Computed values

compound, case, method, remark, "Al 2p CEBE (zero at E_F, scale calibrated to one measured line) [eV]"
Ti3AlC(001)/monoclinic HfO2(001)/Ti3AlC(001), Al atom (bonded to 11 Ti at 2.81 to 2.97 Å; 3.1 Å from the defect's centre; 4.1 Å into the electrode from the electrode's other outer plane) at a Ti vacancy (4.1 Å into the electrode from the electrode's outer plane) in a stack, r2SCAN ΔSCF, atoms' shifts narrowly missed their lab check; one small model of the interface; the stack's own moments are left out, 71.90